diamond cubic silicon (space group No. 227), substitutional Ga complexed with substitutional Zn, spin-polarized, total moment 1 μB at charge state 0 and 0 μB at charge state -1
functional: HSE06
remark: such values missed their lab check
PL FWHM (0 K, electron capture, initial charge 0): 0.12 eV
emission FWHM at 0 K for hole capture in charge state -1: 0.06 eV